At the HSE level, Ag on C's site in Si2CN4 [Aea2] (remark: less sure for a partly filled d or f shell; the host's gap may be too narrow) shows a (-2/-3) level relative to the valence band maximum of 3.53 eV and a (-2/-3) level's depth below the conduction band minimum of 2.25 eV.

According to BEEF-vdW on rescaled rev-vdW-DF2 geometries, a single Sn_Si defect in the first atomic layer of Ti₅Si₃(0001) (Si/Ti termination) (remark: the same calculation in rev-vdW-DF2 missed its lab check on pure metals) has a ΔE_sub for host + α-Sn(s) → Sn-substituted host + Si(s) of 0.34 eV and an energy of the impurity at this site relative to the same kind of site 5.1 Å deep (negative means more stable here) of -1.35 eV.

At the harmonic transition-state theory on rev-vdW-DF2 level, the reaction Hf(N(CH3)2)4* + H* → Hf(N(CH3)2)3* + HN(CH3)2* on Hf/N-terminated HfN(100) (remark: this method missed its lab check on barriers; the saddle is only one stage's, and another may be higher; DFT didn't follow the whole path) shows a log10(k_rev/s⁻¹) at 300 °C, per site at unit coverages of 0.1.

According to DD-r2SCAN + one-dimensional multiphonon theory with HSE06 coupling, W on Hf's site next to interstitial H in monoclinic HfO2 [P21/c] (net spin 1 μB at charge 0 and 2 μB at charge -1) (remark: from an extrapolated curve; other routes probably dominate; such values missed their lab check badly, and real capture can be far faster) has a direct multiphonon-emission cross section for conduction-band electron capture at 300 K, q = 0 of 2e-17 cm².

According to r2SCAN+rVV10//rev-vdW-DF2, the reaction CH2C* → CH2* + C* on Co/Si-terminated CoSi2(110) (remark: the same calculation in rev-vdW-DF2 missed its lab check) has an activation energy (Ea) relative to the adsorbed reactant state of 1.51 eV.

At the HSE level, the nitrogen–arsenic complex (Nᵢ–As_Si) in 4H-SiC (in its lowest form at each charge) (remark: not checked against measurements) shows a min eig(Pij), elastic dipole tensor, q = +1, EF − E_VBM = 0 (positive for expansion) of 9.4 eV, a middle principal elastic dipole moment at charge +1, Fermi level at VBM (sign convention: positive expands the crystal) of 12.3 eV and a most positive principal value of the elastic dipole tensor for charge state +1, Fermi level pinned at the VBM (positive for an expansive defect) of 35.3 eV.

At the ωB97M-V//ωB97X-D3(BJ) level, gas-phase abstraction from Pt(CH₃)₂(CO)₂ by CH₃ to form Pt(CH₂)(CH₃)(CO)₂ and CH₄ (remark: this method missed its lab check on activation energies) shows a Δ‡H at 298 K (doublet PES, referenced to separated reactants) of 46.7 kJ mol⁻¹.

At the LAK on r2SCAN geometries level, an O atom (bonded to 2 In and 1 Ga at 1.84 to 2.12 Å) in amorphous In-Ga oxide (In:Ga = 1:1) (defect-free, quenched sample 8) (remark: such values missed their lab check; a learned potential made the glass) shows a ¹⁷O NMR quadrupolar coupling parameter C_Q of 3.53 MHz.

At the rev-vdW-DF2 level, NH₂* on CH₂CHCH₂-precovered Mo(321), 2.7 CH₂CHCH₂ nm⁻² (1.11 nm² cell) shows a q_Bader(ads) of -0.53 e, a work function shift upon adsorption of -0.16 eV and a maximum harmonic vibrational wavenumber of the adsorbate of 3412 cm^-1.

According to HSE06 at r2SCAN's lattice, Ge on Y's site next to interstitial H in cubic Y2O3 [Ia-3] (charge 0, C1 symmetry, local vibrational mode: the highest of 3, mainly a stretch of O-H) (remark: rough, as the stretch pulls hard on its neighbours) has a mode frequency (harmonic) of 3139 cm^-1.

According to DD-r2SCAN, vanadium on the lanthanum site in hexagonal La₂O₃ (net spin 1 μB at charge +3 and 0 μB at charge +2) (remark: such values missed their lab check) has an emission FWHM at 0 K for electron capture in charge state +3 of 0.47 eV.

At the transition-state theory on r2SCAN+rVV10 level, an isolated W adatom on Ta(110) whose top layer contains Zn at a fraction of 1/4 (remark: not checked against measurements; the added element's arrangement is assumed) shows a hopping rate per path in the easiest direction at 25 °C of 8.8e-12 s⁻¹, a hopping rate per path in the easiest direction at 100 °C of 4.9e-07 s⁻¹, a hopping rate per path in the easiest direction at 250 °C of 0.13 s⁻¹ and a hopping rate per path in the easiest direction at 400 °C of 120 s⁻¹.

At the r²SCAN level, Zn substituting for Al at the Σ3 (112)[1-10] symmetric tilt grain boundary in CsCl-type IrAl (most stable site, one solute atom per 0.88 nm²) shows a closest Zn-Al separation at the solute atom of 2.57 Å, a closest Zn-Ir separation at the solute atom of 2.60 Å, a net Bader charge of the Zn solute of 0.47 e and a Voronoi volume VV of solute Zn of 14.2 Å3.

According to r2SCAN with semicore states, a Zn atom (bonded to 4 O at 1.88 to 2.09 Å) in a-InZnO (In:Zn = 1:5) (defect-free, quenched sample 5) (remark: such values missed their lab check; a learned potential made the glass) has a C_Q (e²qQ/h) of ⁶⁷Zn of -24.8 MHz.

According to r²SCAN, Bi-doped GaSb (F-43m, 5.5×10²⁰ cm⁻³, 3.12% of Sb sites substituted) (periodic array of neutral dopants, at the undoped r2SCAN+rVV10 lattice, no spin-orbit coupling) (remark: the same calculation in HSE06 missed its lab check) has a theoretical Δ(EC − EV) on doping for the host-like band edges of -0.044 eV.

At the RPBE level, Ni_1 on clean RuO₂(110) (remark: the same calculation in r2SCAN+rVV10 missed its lab check on barriers; the slab's magnetism may be an artefact) shows a lowest-barrier direction's hop activation energy of 0.373 eV and an adatom migration barrier for hopping in the second most favorable direction of 1.304 eV.

At the ωB97M-V/C-PCM//B3LYP-D4 level, H₃PO₄-mediated Ge–O bond scission in the GeO₂ model cluster Ge(OH)₃-OGe(OH)₃ in water (2 further explicit waters, etchant at 1 mol/L, associative path) (remark: this method missed its lab check) shows a ΔG of the product complex vs. separated reactants (25 °C) of 13.7 kJ mol⁻¹.

According to HSE06 on r2SCAN geometries, a Ga atom (bonded to 4 O; 3.40 Å from the defect) at an O vacancy holding one H (charge -1; as H on metal; the missing O was bonded to 2 Ga and 1 Zn; nearest metals Ga at 1.5 Å, Ga at 1.5 Å, Zn at 2.1 Å, Zn at 3.5 Å and Zn at 3.6 Å) in amorphous 1:4:1 indium-gallium-zinc oxide (remark: such values missed their lab check; a learned potential made the glass; metals trap two of the electrons, and in HSE06 such forms are almost never as stable as charge +1) has a NQCC C_Q for Ga-71 of -29.3 MHz.

According to r²SCAN, an O atom (bonded to 1 In and 2 Ga; 3.51 Å from the defect) (the lower in coupling of 2 such) at an O vacancy (charge +2; the missing O was bonded to 2 In and 1 Ga; nearest metals In at 1.6 Å, Ga at 2.6 Å, In at 2.6 Å, Ga at 3.1 Å and Ga at 3.6 Å) in a-InGaO (In:Ga = 1:2) (remark: such values missed their lab check; a learned potential made the glass; includes a lasting rearrangement of the glass) has a ¹⁷O NMR quadrupolar coupling parameter C_Q of 4.44 MHz and an asymmetry parameter of the nuclear quadrupole interaction of 0.24.

According to rev-vdW-DF2, the reaction SiH3CH3* → CH3* + SiH3* on Si-terminated PtSi(011) (axes b < a < c) precovered with 4.4 PF3 per nm² (1.58 nm² cell) (remark: counts from the reactant's rearranged layer; the search may have missed a lower arrangement of the layer) has a r(C···Si) of the scissile bond in the transition structure of 2.28 Å, an abs(ν_imag) at the TS, rigid slab of 271 cm^-1, a net charge on the adsorbate at the saddle point (Bader partitioning) of 0.04 e and a ZPVE correction to the forward barrier height of 0.00 eV.

At the rev-vdW-DF2 level, an adlayer of CN on Al/Cu-terminated η2-CuAl(001) (axes b < c < a) (1.23 nm² cell) shows a Φ(θ = 0.8 nm⁻²) of 4.29 eV, an average net Bader charge on each adsorbate at 0.8 nm^-2 of -1.06 e, a Φ(θ = 4.1 nm⁻²) of 4.91 eV and an average net Bader charge on each adsorbate at 4.1 nm^-2 of -1.02 e.

At the ωB97X-D3(BJ) level, the saddle point for the gas-phase Al(CH₃)₃ + CH₃SH → Al(CH₃S)(CH₃)₂ + CH₄ protonolysis reaction (singlet path) shows an imaginary-mode wavenumber (magnitude) of 1156 cm^-1, a r(Al–H) for the extra bond linking the two reactants of 1.84 Å, a Mayer bond order (MBO) of the additional Al–H bond linking the reactants of 0.14 and a total Hirshfeld charge of the reactant 1 fragment of -0.07 e.

According to r²SCAN, one impact of a neutral 5 eV Cl atom on isolated graphene monolayer (incident along the normal, aimed at a point 0.1 Å from the highest C atom, on a line that passes 0.10 Å from C at the top and 1.36 Å from C at the top, slab at 0 K, at the moment of the greatest force on the projectile) (remark: not checked against measurements; one trajectory, not a mean) has a PE vs. resting slab + distant projectile of 2.91 eV.

At the binary-encounter-Bethe (BEB) theory on Hartree-Fock orbitals with an ωB97M-V threshold level, gaseous CuF(hfac) (name: fluoro(hexafluoroacetylacetonato)copper) (remark: not checked against measurements) shows a total EI cross section (12 eV) of 0.145 Å², a total EI cross section (15 eV) of 0.488 Å², a total EI cross section (20 eV) of 1.94 Å², a total EI cross section (30 eV) of 6.75 Å², a total EI cross section (50 eV) of 12.9 Å² and a total EI cross section (70 eV) of 15.8 Å².

According to r²SCAN, polar orthorhombic HfO₂ (space group Pca2_1) with 3.12% of the cations replaced by La and 3.12% by P (stress-free, one quasi-random Hf30LaPO64 cell) has a mean static dielectric constant at fixed strain of 22.9, a static dielectric tensor component ε11 at fixed strain, with 1 along the long axis a of 19.6, a low-frequency dielectric constant along [010], clamped cell of 24.8 and a static dielectric tensor component ε33 at fixed strain, with 3 along the polar axis c of 24.5.

At the LAK on r2SCAN geometries level, an O atom (bonded to 2 In, 1 Ga and 1 Zn; 2.70 Å from the defect) at an O vacancy (charge +2; the missing O was bonded to 2 Ga and 1 Zn; nearest metals Ga at 1.8 Å, Zn at 1.9 Å, Ga at 2.7 Å, Ga at 2.7 Å and Ga at 3.4 Å) in amorphous 2:1:1 indium-gallium-zinc oxide (remark: such values missed their lab check; a learned potential made the glass) shows a ¹⁷O NMR quadrupolar coupling parameter C_Q of 2.92 MHz.

At the B2GP-PLYP-D3(BJ)//ωB97X-D3(BJ) level, the gas-phase ion-pair formation e⁻ + SeMe(NHtBu) → SeMe⁻ + NHtBu⁺ (rearranged) + e⁻ (remark: not checked against measurements) shows a 0 K thermochemical threshold energy of 5.54 eV.

At the DD-RSH-CAM level, silver at an interstitial site (Agᵢ) in wurtzite CdS [P6₃mc] (remark: a lower state may be missing; this method missed its lab check) shows a most positive thermodynamically stable charge state of 1 e and a lowest stable charge state q of 0.00 e.

At the TASK on r2SCAN geometries level, Zn2SnO4 (P4122) with W on 12.5% of the Sn sites (1.5×10²¹ cm⁻³) (periodic array of neutral dopants, at the undoped r2SCAN lattice, no spin-orbit coupling) (remark: not checked against measurements) shows a CBM weight on W of 4.3 % and an exchange splitting of the conduction band minimum (minority minus majority spin) of 0.028 eV.

At the r2SCAN on HSE06 geometries level, Y on Al's site next to Zn on Al's site in alpha-Al2O3 [R-3c] (charge 0, spin 1/2, about C1 symmetry, nucleus: Al with 6 O at 1.82 to 1.98 Å, 1.98 Å from the atom with the most spin) shows a ²⁷Al nuclear quadrupole coupling constant (NQCC) of -3.77 MHz and an integrated spin magnetization in the atom's Voronoi volume of -0.006 electrons.

According to r2SCAN ΔSCF on HSE06 geometries, an added O atom (bonded to 1 H at 0.96 Å, 1 Ga at 1.84 Å and 1 Al at 1.96 Å; 0.7 Å into the amorphous Al2O3 from the interface at the Ga face (0001) of Al0.25Ga0.75N) at a Ga dangling bond (backed by three N) with added OH (charge 0; 0.3 Å into the amorphous Al2O3 from the interface at the Ga face (0001) of Al0.25Ga0.75N) in a stack of Al₂O₃ on (0001) Al₀.₂₅Ga₀.₇₅N (remark: atoms' shifts narrowly missed their lab check; one small model of the interface; the glass has partly ordered) has an O 1s XPS peak shift toward higher binding energy from the average position inside the amorphous Al₂O₃ before the defect is introduced of 1.03 eV.

At the LC-ωPBE-D3(BJ)/SMD//B3LYP-D4 level, the aqueous cleavage of the Ga-O bond of Ga(OH)2(H2O)-OGa(OH)2(H2O) (a cluster model of Ga2O3) by H3PO4 (3 further explicit waters, etchant at 1 mol/L, a path on which the metal first binds the new group) (remark: this method missed its lab check; includes the metal's uptake of water; the metal may hold too few waters; forms with a further bridge, which can be much lower, were left out) shows a reactant-complex free energy at 25 °C, referenced to the free reactants of -26.6 kJ mol⁻¹, a G_rel of the 1st TS (forming Ga–O bond, 25 °C, zero at separated reactants) of -4.9 kJ mol⁻¹, a G(TS2) − G(separated reactants) for the Ga–O bond-breaking step at 25 °C of -17.7 kJ mol⁻¹ and a ΔG of the product complex vs. separated reactants (25 °C) of -35.0 kJ mol⁻¹.